CdRb₂PH [P2₁/m] was studied in r2SCAN+rVV10, where its Rb 4p orbital occupancy per atom equals 6.0, its centre of gravity of the occupied Rb 4p states with respect to the top of the valence band equals -11.62 eV, its Cd 4d orbital occupancy per atom equals 10, its centre of gravity of the occupied Cd 4d states with respect to the top of the valence band equals -8.32 eV, its P 3p orbital occupancy per atom equals 4.7 and its centre of gravity of the occupied P 3p states with respect to the top of the valence band equals -0.80 eV.
Within r²SCAN, In₅Pd₂Ti₄ [P2/m] is found to have an In 5p orbital occupancy per atom of 2.3 and a barycentre of the filled part of the In 5p band referenced to the Fermi energy of -3.23 eV.
Within r²SCAN, Er3Cu3Sb4 [I-43d] is found to have a Sb 5p orbital occupancy per atom of 3.8 and a centre of gravity of the occupied Sb 5p states with respect to the top of the valence band of -2.98 eV.
Within r²SCAN, La3Au4Sn2 [C2/m] is found to have a Sn 5s orbital occupancy per atom of 1.4, a barycentre of the filled part of the Sn 5s band referenced to the Fermi energy of -7.48 eV, a Sn 5p orbital occupancy per atom of 3.1 and a barycentre of the filled part of the Sn 5p band referenced to the Fermi energy of -2.31 eV.
Within r²SCAN, La2YNi2B2N3 [I4/mmm] is found to have a Ni 3d orbital occupancy per atom of 8.7, a barycentre of the filled part of the Ni 3d band referenced to the Fermi energy of -2.49 eV, a B 2p orbital occupancy per atom of 2.2, a barycentre of the filled part of the B 2p band referenced to the Fermi energy of -4.39 eV, a N 2p orbital occupancy per atom of 4.0 and a barycentre of the filled part of the N 2p band referenced to the Fermi energy of -3.71 eV.
AgCu2PdCl6 [P-1] was studied in r2SCAN+U+rVV10, where its Ag 4d orbital occupancy per atom equals 9.8, its barycentre of the filled part of the Ag 4d band referenced to the Fermi energy equals -3.03 eV, its Cu 3d orbital occupancy per atom equals 9.8, its barycentre of the filled part of the Cu 3d band referenced to the Fermi energy equals -1.87 eV, its Pd 4d orbital occupancy per atom equals 8.6 and its barycentre of the filled part of the Pd 4d band referenced to the Fermi energy equals -3.31 eV.
SnInPd₄La₂ [P3̄m1] was studied in r²SCAN, where its Sn 5p orbital occupancy per atom equals 2.8 and its barycentre of the filled part of the Sn 5p band referenced to the Fermi energy equals -2.72 eV.
Within r2SCAN+rVV10, CsSbS₂ [P2₁/c] is found to have a Cs 5p orbital occupancy per atom of 6.0, a centre of gravity of the occupied Cs 5p states with respect to the top of the valence band of -7.93 eV, a Sb 5s orbital occupancy per atom of 1.8, a centre of gravity of the occupied Sb 5s states with respect to the top of the valence band of -8.20 eV, a Sb 5p orbital occupancy per atom of 2.5 and a S 3p orbital occupancy per atom of 4.8.